At the r²SCAN level, orthorhombic BCr (+1.6% isotropic strain within the (001) plane) shows a near-Fermi-level density of states (DOS, window half-width ≈ 0.2 eV) of 0.643 states/eV per atom, a ⟨v<sub>F</sub>⟩ of 3.454 10⁵ m/s, an E(ε) − E(0) of 8.768 meV atom⁻¹ and a mean in-plane stress (negative in compression) of 10.37 GPa. At the DFT-LDA level, CoS<sub>2</sub>Se<sub>2</sub>V<sub>2</sub> (Cm) (+1% isotropic strain within the (001) plane) shows a distance from V to its farthest first-shell neighbor of 2.802 angstrom and a strain perpendicular to the (001) plane of -0.588 %. At the GGA-PBEsol level, B1 AlAs shows a near-Fermi-level density of states (DOS, window half-width ≈ 0.2 eV) of 0.395 states/eV per atom and a ⟨v<sub>F</sub>⟩ of 7.580 10⁵ m/s. According to r²SCAN, Bi<sub>2</sub>O<sub>6</sub>PbTi (R3) (-1% isotropic strain within the (0001) plane) has a directional harmonic mean hole mass ⟨1/m<sub>h</sub>*⟩⁻¹ of 0.974 m_e, an E(ε) − E(0) of 1.957 meV atom⁻¹ and a mean in-plane stress (negative in compression) of -2.005 GPa. According to PBEsol+D4, CaO has a direction-averaged optical dielectric constant of 3.862. Measurements on it find an electronic permittivity of 3.28 (square of refractive index, labelled sodium D line). At the DFT-LDA level, Ni (Fd-3m) shows an average nearest-neighbor distance ⟨d<sub>NN</sub>⟩ of 2.365 angstrom, a unit cell dimension a of 6.325 angstrom and an avg. 1NN shell distance (Ni site) of 2.473 angstrom. According to GGA-PBEsol, Al<sub>4</sub>As<sub>6</sub>GaIn (C222) (-1.2% isotropic strain within the (001) plane) has an average electron effective mass of 0.09 m_e. According to GGA-PBE, WC-type NNb (P-6m2) (-1.2% isotropic strain within the (10-10) plane) has a near-Fermi-level density of states (DOS, window half-width ≈ 0.2 eV) of 0.118 states/eV per atom, an E(ε) − E(0) of 7.257 meV atom⁻¹ and a mean in-plane stress (negative in compression) of -8.815 GPa. According to GGA-PBE, an ultrathin sheet of PtSTe (remark: doubtful) has an electron work function of 4.0 eV. At the GGA-PBEsol level, CdHgS2 (P3m1) (+0.8% biaxial strain in the (10-10) plane) shows an average volume per atom of 25 Å³/atom. According to SCAN, AgCa (Cmcm) has a ⟨v<sub>F</sub>⟩ of 5.834 10⁵ m/s. According to GGA-PBE, GaIn<sub>3</sub>P<sub>4</sub> (P-43m) (under uniaxial strain of -1% in the [110] direction) (remark: without LO-TO splitting) has a maximum zone-center phonon frequency (no LO-TO splitting) of 319 cm^-1. According to GGA-PBEsol, Mo<sub>5</sub>W (C2/m) (+2% isotropic strain within the (100) plane) has a near-Fermi-level density of states (DOS, window half-width ≈ 0.2 eV) of 0.584 states/eV per atom, an E(ε) − E(0) of 16.72 meV atom⁻¹ and a mean in-plane stress (negative in compression) of 8.657 GPa. At the GGA-PBE level, colquiriite-type AlF<sub>6</sub>LiSr shows a formation energy from the elements of -3.6 eV per atom. At the r²SCAN level, Cd<sub>3</sub>O<sub>6</sub>RhV (P-1) shows a largest atomic spin magnetic moment of 1.840 μB. At the PET-OMAD-S (machine-learned potential) level, BGaInP<sub>3</sub> (P3m1) (remark: without LO-TO splitting) shows a maximum zone-center phonon frequency (no LO-TO splitting) of 705 cm^-1.